Computed values

r2SCAN+rVV10 run on α-cristobalite SiO₂(101) surface with 4.9 single silanol groups per nm², band of the rock of CH3 bonded to Si (mixed with the antisymmetric Si-C stretch of CH3 bonded to Si; the 2nd highest in wavenumber of 3 such; 2 modes per cell) at the reacting site before the step O-SiMe3* + AlMe2(OiPr) → O-AlMe(OiPr)* + SiMe4 (earlier: SiMe3(NMe2) binds at O-H and loses NMe2 as HNMe2), computational cell 1.6 nm² in area (remark: such values missed their lab check in r2SCAN+rVV10) finished: lowest harmonic frequency in the band = 758 cm-1, highest harmonic frequency in the band = 767 cm-1